{"formula": "α-cristobalite SiO2(101) surface with 4.9 single silanols/nm²", "case": "etch step (*O)3SiF + CH3F(g) → (*O)2SiF2 + *OCH3 (CH3F breaking the Si-O back bond), 1.63 nm² supercell", "xc": "r2SCAN+rVV10", "zero-point correction to the activation barrier (from the adsorbed state) [eV]": -0.06, "zero-point correction to the transition-state energy (relative to the separated reactants) [eV]": -0.02, "zero-point correction to the adsorption energy before reaction [eV]": 0.04, "zero-point correction to the reaction energy (from the separated reactants to the product) [eV]": 0.07}
{"formula": "Si(100)-(2×1), with one H on each dimer atom", "case": "etch step (*O)(*Si)(*SiH)SiF + HF(g) + H2O(g) → (*O)(*SiH)SiF2 + *SiH + H2O(g) (HF breaking the Si-Si back bond, with H2O as the proton's relay; O inserted in one of its back bonds), 1.18 nm² cell", "xc": "r2SCAN+rVV10", "remark": "the saddle covers only a later part of the step", "zero-point correction to the activation barrier (from the adsorbed state) [eV]": -0.01, "zero-point correction to the transition-state energy (relative to the separated reactants) [eV]": 0.15}
{"formula": "clean Si(001)-(2×1) with one Ge atom in the nearest equivalent top-layer site not bonded to the reaction site", "case": "reaction BH3(g) → BH2* + H* (dissociative adsorption) at the two atoms of one dimer (bare Si and bare Si), surface cell area 2.36 nm²", "xc": "r2SCAN+rVV10", "zero-point correction to the activation barrier (from the adsorbed state) [eV]": -0.05, "zero-point correction to the transition-state energy (relative to the separated reactants) [eV]": 0.06, "zero-point correction to the adsorption energy before reaction [eV]": 0.10, "zero-point correction to the reaction energy (from the separated reactants to the product) [eV]": 0.07}